Calculated properties

* S4 Sn1 Ta1, 2D sheet, on the lattice of TaSnSe4: PBE mean nearest-neighbour distance 2.518 angstrom, z_max − z_min of the atomic positions 2.752 angstrom, S-site bond length averaged over the 3 nearest neighbours 2.600 angstrom
* Mo2 Re1 S6 (P3m1), +3% biaxial strain in the (0001) plane, other dimensions held: PBE+D3(BJ) mean nearest-neighbour distance 2.411 angstrom, d_min(Re–first shell) 2.389 angstrom, distance from Re to its farthest first-shell neighbor 2.390 angstrom
* gray tin (Sn): PBEsol mean nearest-neighbour distance 2.824 angstrom, a-axis length 6.523 angstrom, Sn-site bond length averaged over the 4 nearest neighbours 2.824 angstrom [measured: a = 6.489 Å (α (gray tin, diamond cubic), 298 K)]
* Sn3GeS8, sheet, +3% uniaxial strain along a shortest lattice vector, other dimensions held: PBEsol mean nearest-neighbour distance 2.505 angstrom, z_max − z_min of the atomic positions 3.002 angstrom, d_min(S–first shell) 2.389 angstrom, distance from S to its farthest first-shell neighbor 2.584 angstrom
* Pt1 Te4 W1 (P-3m1), on the lattice of CrPtTe4: PBEsol mean nearest-neighbour distance 2.715 angstrom, W-site bond length averaged over the 6 nearest neighbours 2.767 angstrom
* Mn5 Si3 (P6₃/mcm), on the lattice of Nb5Si3: PBEsol mean nearest-neighbour distance 2.554 angstrom, first-shell ⟨d⟩ at the Mn site 2.952 angstrom
* ordered Ti₀.₅Zr₀.₅Se₂, 2D sheet, on the lattice of HfZrSe4: PBEsol mean nearest-neighbour distance 2.596 angstrom, z_max − z_min of the atomic positions 3.070 angstrom, Ti-site bond length averaged over the 6 nearest neighbours 2.582 angstrom
* ordered W₀.₂₅Mo₀.₇₅Te₂ (P-6m2), +3% uniaxial strain along [0001], other dimensions held: rev-vdW-DF2 mean nearest-neighbour distance 2.735 angstrom, d_min(Mo–first shell) 2.734 angstrom, distance from Mo to its farthest first-shell neighbor 2.734 angstrom
* marcasite-type CoSb₂, +2% uniaxial strain along [010], other dimensions held: PBEsol mean nearest-neighbour distance 2.534 angstrom, d_min(Co–first shell) 2.534 angstrom, distance from Co to its farthest first-shell neighbor 2.551 angstrom
* Al2 Ga1 N4 Y1 (Cmmm), on the lattice of YScAl2N4: PBE mean nearest-neighbour distance 2.191 angstrom, Ga-site bond length averaged over the 6 nearest neighbours 2.153 angstrom
* Pd1 Pt3 (Pm-3m), +1.2% shear strain between [110] and [001]: PBE mean nearest-neighbour distance 2.786 angstrom, d_min(Pt–first shell) 2.786 angstrom, distance from Pt to its farthest first-shell neighbor 2.810 angstrom
* Co3 Ge2 Si1 Ti3 (P-62m), -4.5% biaxial strain in the (0001) plane, other dimensions held: PBEsol mean nearest-neighbour distance 2.352 angstrom, d_min(Ti–first shell) 2.510 angstrom, distance from Ti to its farthest first-shell neighbor 2.979 angstrom
* ordered Cd₀.₂₅Zn₀.₇₅Se₀.₇₅Te₀.₂₅ (Pmm2), +1.8% shear strain between [010] and [100]: PBE mean nearest-neighbour distance 2.548 angstrom, d_min(Se–first shell) 2.507 angstrom, distance from Se to its farthest first-shell neighbor 2.672 angstrom
* ordered Sn₀.₅Si₀.₅O₂ (P2₁), +3.6% uniaxial strain along [100], other dimensions held: r2SCAN mean nearest-neighbour distance 1.736 angstrom, d_min(Si–first shell) 1.614 angstrom, distance from Si to its farthest first-shell neighbor 1.635 angstrom
* Bi1 S3 Sb1, 2D sheet, +1.6% biaxial strain in its plane: PBE mean nearest-neighbour distance 2.769 angstrom, z_max − z_min of the atomic positions 6.467 angstrom, d_min(Bi–first shell) 2.749 angstrom, distance from Bi to its farthest first-shell neighbor 3.003 angstrom
* ordered Sn₀.₇₅Si₀.₂₅C (P-43m), +1% biaxial strain in the (001) plane, other dimensions held: PBEsol mean nearest-neighbour distance 2.032 angstrom, d_min(C–first shell) 1.941 angstrom, distance from C to its farthest first-shell neighbor 2.183 angstrom
* La3Ta2N3O4 (I-4m2), -2.25% uniaxial strain along [110], other dimensions held: r2SCAN mean nearest-neighbour distance 2.159 angstrom, d_min(O–first shell) 2.005 angstrom, distance from O to its farthest first-shell neighbor 2.320 angstrom
* ordered CsPbCl₁.₅Br₁.₅ (P-4m2), +2% biaxial strain in the (001) plane, other dimensions held: PBEsol mean nearest-neighbour distance 3.121 angstrom, d_min(Cs–first shell) 4.020 angstrom, distance from Cs to its farthest first-shell neighbor 4.191 angstrom
* Al1 Ga1 Ni1 Ru1 (P4mm), -3% biaxial strain in the (001) plane, other dimensions held: PBEsol mean nearest-neighbour distance 2.474 angstrom, d_min(Ni–first shell) 2.459 angstrom, distance from Ni to its farthest first-shell neighbor 2.897 angstrom
* N5 V3 (Cmcm), on the lattice of Ta3N5: PBEsol mean nearest-neighbour distance 1.783 angstrom, V-site bond length averaged over the 6 nearest neighbours 2.066 angstrom
* Nb4CN3 (R-3m), +3% shear strain between [0001] and [1-100]: PBEsol mean nearest-neighbour distance 2.170 angstrom, d_min(C–first shell) 2.168 angstrom, distance from C to its farthest first-shell neighbor 2.176 angstrom
* Pt1 Si8 Ti6 Zr1 (Pm), +2.25% uniaxial strain along [001], other dimensions held: r2SCAN mean nearest-neighbour distance 2.495 angstrom, d_min(Si–first shell) 2.407 angstrom, distance from Si to its farthest first-shell neighbor 3.312 angstrom
* Bi2 Ge1 Te4 (R3m), +3% biaxial strain in the (0001) plane, other dimensions held: rVV10 mean nearest-neighbour distance 3.116 angstrom, d_min(Ge–first shell) 2.956 angstrom, distance from Ge to its farthest first-shell neighbor 2.956 angstrom
* Fe2 Ga1 O4 (Imma), +2.4% biaxial strain in the (001) plane, other dimensions held: PBE mean nearest-neighbour distance 1.990 angstrom, d_min(O–first shell) 1.938 angstrom, distance from O to its farthest first-shell neighbor 2.113 angstrom
* As3 Ga1 In2 (I-4m2), -2.4% biaxial strain in the (001) plane, other dimensions held: PBE mean nearest-neighbour distance 2.553 angstrom, d_min(In–first shell) 2.613 angstrom, distance from In to its farthest first-shell neighbor 2.619 angstrom
* Al1 N1, +1% uniaxial strain along [0001], other dimensions held: PBEsol mean nearest-neighbour distance 1.896 angstrom, d_min(Al–first shell) 1.896 angstrom, distance from Al to its farthest first-shell neighbor 1.913 angstrom
* Au1 Cl6 K2 Sb1 (Fm-3m), on the lattice of K2AgSbCl6: r2SCAN mean nearest-neighbour distance 2.857 angstrom, Au-site bond length averaged over the 6 nearest neighbours 2.652 angstrom
* Cu2 S4 Sn1 Zn1 (I-4), +3% biaxial strain in the (001) plane, other dimensions held: r2SCAN mean nearest-neighbour distance 2.371 angstrom, d_min(Sn–first shell) 2.471 angstrom, distance from Sn to its farthest first-shell neighbor 2.471 angstrom
* ZnB2CSi (Pmn21), +2.4% uniaxial strain along [100], other dimensions held: PBEsol mean nearest-neighbour distance 1.838 angstrom, d_min(Si–first shell) 2.067 angstrom, distance from Si to its farthest first-shell neighbor 2.107 angstrom
* ordered Cd₀.₅Zn₀.₅Te (R3m), +2% biaxial strain in the (0001) plane, other dimensions held: PBE mean nearest-neighbour distance 2.756 angstrom, d_min(Zn–first shell) 2.693 angstrom, distance from Zn to its farthest first-shell neighbor 2.781 angstrom
* Cu3 S4 Sb1 (I-43m), on the lattice of Na3SbS4: r2SCAN mean nearest-neighbour distance 2.575 angstrom, Cu-site bond length averaged over the 4 nearest neighbours 2.941 angstrom
* ordered Pt₂In₀.₅Ga₀.₅ (P-6m2), on the lattice of Ni4InGa: LDA mean nearest-neighbour distance 2.394 angstrom, first-shell ⟨d⟩ at the Pt site 2.603 angstrom